r²SCAN gives a Si vacancy with added 4 H near the interface of SiO2 on Si0.75Ge0.25(110) strained to Si (2.9 Å into the Si0.75Ge0.25 from interface 1) (remark: one site in one model; not checked against measurements) a binding energy (positive if bound) relative to 4 separate atoms of interstitial H 9.5 Å into the Si0.75Ge0.25 (Fermi level at the CBM of Si0.75Ge0.25) of 6.52 eV.